Computed values

According to TASK, hydrogen interstitial near the heterointerface of an amorphous Al<sub>2</sub>O<sub>3</sub> film on amorphous SiO<sub>2</sub> (host a-Al<sub>2</sub>O<sub>3</sub>, depth from interface 1: 3.0 Å, bonded neighbors: 1 O at q = +1, 2 Al at q = -1) (remark: one site in one model; a metastable level in HSE06; includes a wider rearrangement of the stack; the H stays a proton, with its electrons on the stack's own atoms; its depth differs with its charge; the same calculation in HSE06 missed its lab check) has a thermodynamic charge-state transition energy (+1/0) measured from the valence band top of amorphous Al<sub>2</sub>O<sub>3</sub> of 4.20 eV.